We ran r2SCAN+rVV10 on the band of the skeletal bend at CH bonded to two C and Ru (mixed with the bend of CH bonded to two C and Ru; skeletal bend at Ru bonded to five C and two O; the higher in wavenumber of 2 such; one mode per cell) at the reacting site before the step O-Ru(C5H5)* + HCOOH → O-Ru(O2CH)* + CpH (earlier: RuCp2 binds at O-H and loses Cp as CpH) on (101)-oriented alpha-cristobalite SiO₂ with 4.9 Q3 Si-OH surface sites per nm² (1.6 nm² supercell) and found that its share of the named motion in the band is 50 %.